Pb<sub>5</sub>Sn<sub>2</sub>Se<sub>7</sub> [No. 71] (Immm ordering, 43% unlike pairs) was studied in PET-OMAD-S (machine-learned potential), where its lowest optical phonon at the zone centre (negative if imaginary) equals -33.97 cm⁻¹. Sr2ZnN2O8 [C2/m] was studied in HSE06, where its mean distance from the Zn site to its 4 nearest neighbours equals 1.998 Å. Within LAK, inverse perovskite Sc<sub>3</sub>InN is found to have a density of states within about 0.2 eV of the Fermi level of 0.488 states/eV per atom. Within r²SCAN, NiAs-type CrS [P63/mmc] (on the lattice of TiS) is found to have a magnetic moment of 1.79 μB/atom. BaAlGeF [No. 129] was studied in SG4, where its formation energy equals -1.71 eV/atom. YOBr [R-3m] was studied in DD-r²SCANH, where its computed band gap equals 5.99 eV. Within WC, Cr4Ga [I4/m] is found to have a computed band gap of 0.00 eV. Within r²SCAN+rVV10, MgAu<sub>2</sub>Ga [No. 194] is found to have a computed band gap of 0.00 eV. Within PBEsol, SnSb<sub>2</sub>O<sub>6</sub> [No. 15] is found to have a formation energy of -1.39 eV/atom. FeCo<sub>6</sub>Ga<sub>3</sub> [No. 11] (-3% uniaxial deformation along [100]) was studied in PBEsol, where its volume equals 11.1 Å³/atom. LaYAl<sub>2</sub>O<sub>6</sub> [No. 155] was studied in SevenNet-l3i5 (machine-learned potential), where its lowest optical phonon at the zone centre (negative if imaginary) equals -85.42 cm⁻¹. Within evGW0@PBEsol, MgZn<sub>5</sub>S<sub>4</sub>Se<sub>2</sub> [No. 156] (under 2 GPa pressure) is found to have a computed band gap of 3.00 eV. ordered In<sub>0.5</sub>Al<sub>0.5</sub>P<sub>0.25</sub>As<sub>0.75</sub> [No. 156] was studied in r²SCAN+D3(BJ), where its computed band gap equals 1.01 eV. Within LDA, FePd<sub>3</sub>B<sub>4</sub> [No. 25] (moments aligned in the same direction) is found to have a magnetic moment of 0.12 μB/atom. Within mBEEF, TaTcIrIn [No. 131] is found to have a density of states within about 0.2 eV of the Fermi level of 0.129 states/eV per atom. Within r²SCAN, Pb4Sb2S [I4/mmm] is found to have a computed band gap of 0.00 eV.